First-principles data

| Compound | Symmetry | Case | Theory | Remark | Cleavage energy [J/m2] |
|---|---|---|---|---|---|
| MgNSe3 | R-3 | sheet, 2 layers | PBE+D3(BJ) | - | 0.45 |
| TiAsI | No. 156 | two-dimensional crystal, 2-layer slab | rev-vdW-DF2 | - | 0.45 |
| β-indium monoselenide | - | two-dimensional crystal, 2-layer slab | PET-OMat-S+D3(BJ) (machine-learned potential) | - | 0.32 |
| SnO (tin monoxide) | No. 31 | two-dimensional crystal, 3-layer slab | PBE+D3 | - | 0.39 |
| SnGeSb₄Se₄Te₄ | No. 8 | two-dimensional crystal, 2-layer slab | rVV10 | - | 0.47 |
| InSb₃SeTe₅ | No. 6 | two-dimensional crystal, 1-layer | PBE+D3(BJ) | - | 0.46 |
| C | Fmmm | sheet, 5 layers | rVV10 | doubtful | 0.51 |
| InSbSe3 | R3m | sheet, 2 layers | LDA (VWN) | doubtful: it includes the strain energy of another functional's geometry | 0.27 |
| In₄Se₃S | No. 6 | two-dimensional crystal, 1-layer | PBE+D3(BJ) | - | 0.30 |
| TaMoS2Se2 | Pm | sheet, 1 layer | PBE+D3(BJ) | - | 0.61 |
| TiOBr (titanium oxybromide) | No. 59 | two-dimensional crystal, 1-layer | LDA | - | 0.29 |
| Sn4S5Se3 | Pm | sheet, 1 layer | PBE+D3(BJ) | - | 0.32 |
| ZrPI | No. 156 | two-dimensional crystal, 3-layer slab | LDA | - | 0.45 |
| In₂Ga₄SeS₅ | No. 8 | two-dimensional crystal, 2-layer slab | SevenNet-l3i5+D3(BJ) (machine-learned potential) | - | 0.28 |
| SnGeSb₄Te₈ | No. 8 | two-dimensional crystal, 1-layer | MACE-MPA-0+D3(BJ) (machine-learned potential) | - | 0.49 |
| CdSnS₃ | No. 160 | two-dimensional crystal, 3-layer slab | PBE+D3(BJ) | - | 0.48 |